AlMoO8Sr4 (Cmmm) | DFT-HSE06 | density of states within about 0.4 eV of the Fermi level 0.005 states/eV per atom